At the hybrid DFT (HSE06) level, W on Hf's site in monoclinic HfO2 (P21/c) (charge -1, spin 3/2, about C1 symmetry, nucleus: Hf with 7 O at 2.02 to 2.26 Å, 3.35 Å from the atom with the most spin) (remark: hardly checked against measurements for such a metal; the isotropic part lacks core polarization) shows a principal component of A(¹⁷⁷Hf) with the smallest absolute value of 4.99 MHz, a ¹⁷⁷Hf A-tensor eigenvalue of intermediate magnitude of 5.51 MHz and a hafnium-177 hyperfine interaction tensor eigenvalue farthest from zero of 5.81 MHz.